First-principles data

a perovskite SrTiO3 supercell of 8 formula units with 1 Sr replaced by Bi and another 1 by Na (lowest-energy config. found, stress = 0, SG P1, pseudocubic a ≤ b ≤ c) was studied in PBEsol on r2SCAN+rVV10 geometries (remark: not checked against measurements; functionals give different space groups), where its average Born effective charge of Bi along the a axis equals 4.96 e, its mean bismuth dynamical effective charge along the b axis equals 4.61 e, its mean cc component of the Born effective charge tensor of Bi equals 4.22 e, its average Born effective charge of Ti along the a axis equals 7.00 e, its mean titanium dynamical effective charge along the b axis equals 6.86 e and its mean cc component of the Born effective charge tensor of Ti equals 6.25 e.